Calculated properties

PbTiO3 (Cmc21) / HSE06 / calculated smallest valence-to-conduction band separation at the same k-point 4.68 eV / D_calc 5.95 g/cm^3 / E_compound − E_competing phases 84 meV per atom; vs measured: PbTiO3 (P4mm): density 7.78 g/cm³ (ceramic)
FeO (P42/mmc) / r²SCAN+U / calculated smallest valence-to-conduction band separation at the same k-point 1.42 eV
Cu2MgSiTe4 (I-42m) / HSE06 / calculated smallest valence-to-conduction band separation at the same k-point 1.65 eV
IrAsSe (Pca21), non-spin-polarized / r²SCAN+rVV10 / calculated smallest valence-to-conduction band separation at the same k-point 2.13 eV
ZrMoO5 (P4/nmm) / rev-vdW-DF2 / calculated smallest valence-to-conduction band separation at the same k-point 1.96 eV
ordered BSe0.5S0.5 (P-3m1) / HSE06 / calculated smallest valence-to-conduction band separation at the same k-point 3.68 eV
GaRh3O6 (R3) / HSE06 / calculated smallest valence-to-conduction band separation at the same k-point 3.11 eV
LaNiBi (F-43m) / HSE06 / calculated smallest valence-to-conduction band separation at the same k-point 1.38 eV
GaVO4 (P212121) / HSE06 / calculated smallest valence-to-conduction band separation at the same k-point 5.02 eV
SrB2O4 (Pbcn) / HSE06 / calculated smallest valence-to-conduction band separation at the same k-point 6.94 eV
Co2O3 (Pbcn) / HSE06 / calculated smallest valence-to-conduction band separation at the same k-point 3.58 eV
RuBO3 (R-3c) / HSE06 / calculated smallest valence-to-conduction band separation at the same k-point 2.33 eV